r²SCAN run on orthorhombic PdCs2Sb2 (010) surface [No. 63], 15.1 Å thick film finished: surface energy σ = 0.16 J m-2
r2SCAN+D3(BJ) run on rhombohedral Tl2BaO2 [No. 166] finished: bulk modulus = 37 GPa
BLYP+D3 run on rhombohedral Sb4Se3 [No. 166], V_{Se}^{0} defect (6-fold site), 28-site supercell finished: theoretical energy gap between occupied and unoccupied states = 0.000 eV
BLYP+D3 run on orthorhombic ZnSr2O3 [No. 71], N_{O} defect (next to 1 Zn), 1-in-15 replacement finished: M_tot per cell = 1 μB, maximum atom-resolved spin moment = 0.704 μB